Calculated properties

Ca3Cu3O16P4 (space group P21/c, monoclinic) by r2SCAN+U => calculated direct band gap 2.34 eV
MgZr3Ti (space group C2/m) by r2SCAN => enthalpy of formation 0.05 eV/atom
AlIrRhY2 (space group Imm2, orthorhombic) by r2SCAN => wavelength at the reflectance minimum 490 nm, reflectance R(λ_dip) 43 %
AgSb2 (space group P21/c, monoclinic) by r2SCAN+rVV10 => effective electron mass at 19° to the [101] direction 0.17 m_0, m_e* along b 0.21 m_0, [10−1]-direction electron mass 0.21 m_0
Al3CoV12 (space group Pmmm, orthorhombic) by r2SCAN => 3d-projected electron count per V site in the occupied bands 4.0, occupied V 3d band center relative to the Fermi level -1.54 eV, 3d-projected electron count per Co site in the occupied bands 7.8, occupied Co 3d band center relative to the Fermi level -2.26 eV, 3p-projected electron count per Al site in the occupied bands 2.6, occupied Al 3p band center relative to the Fermi level -2.69 eV
Cu2In3Y2 (space group C2/m, monoclinic) by r2SCAN => second-order elastic constant C11 123 GPa, second-order elastic constant C12 56.2 GPa, second-order elastic constant C13 51.1 GPa, second-order elastic constant C22 122 GPa, second-order elastic constant C23 65.8 GPa, second-order elastic constant C33 124 GPa
Cu2Mg4Pd (space group R-3m, rhombohedral) by r2SCAN => Re ε_r at 633 nm wavelength -16, optical dielectric constant (imaginary part, 633 nm) 11
EuMgPb2 (space group P4/mmm, tetragonal) by r2SCAN => 6p-projected electron count per Pb site in the occupied bands 2.8, occupied Pb 6p band center relative to the Fermi level -2.12 eV